Calculated properties

Calculations on zincblende GaBi with PBEsol+D3(BJ) yield a cell volume per atom of 30.5 Å3/atom.
Calculations on Co1 Ni2 Si6 (space group Immm) (-1% [010] uniaxial strain) with r2SCAN yield a near-Fermi-level density of states (DOS, window half-width ≈ 0.2 eV) of 0.127 states/eV per atom, a ΔE vs. the undeformed cell of 0.486 meV atom⁻¹ and a uniaxial tensile stress (negative in compression) of -1.359 GPa.
With PBE, we obtain for Fe2 Mn1 Ni9 (space group P-3m1) ((0001) biaxial strain, ε = +3%) a strain perpendicular to the (0001) plane of -1.642 %.
With LDA, we obtain for Fe1 La2 P2 Se1 (space group P-6m2) a computed band-gap energy of 0.00 eV.
With LDA, we obtain for B2 MgSc (space group Pm-3m) (-2% [110] uniaxial strain) a cell volume per atom of 21.5 Å3/atom.
With PBEsol, we obtain for B6 Ni20 Sn3 (space group Fm-3m) (-3% [111] uniaxial strain) a largest atomic spin magnetic moment of 0.000 Bohr magnetons.
With PBE, we obtain for Ga2InHf2N5 (space group R-3m) an effective mass of electrons of 0.40 m_e.
Calculations on Co1 Ni1 Si4 (space group R-3m) ((0001) biaxial strain, ε = +1%) with CHGNet 0.3.0 (machine-learned potential) yield a cell volume per atom of 13.1 Å3/atom.